Computed values

pyridine adsorbed on bare α-quartz SiO2(0001), closed by siloxane bridges, coverage 0.70 per nm², intact / r2SCAN+rVV10 / shortest non-bonded adsorbate C to surface Si distance: 3.51 angstrom